DFT results

1. W in I4/mmm: BLYP density of states within about 0.2 eV of the Fermi level 0.747 states/eV per atom, mean Fermi velocity 6.880 10⁵ m/s
2. trigonal HfNb₂Si₂C₅ in P3m1: DFT-PBEsol density of states within about 0.2 eV of the Fermi level 0.371 states/eV per atom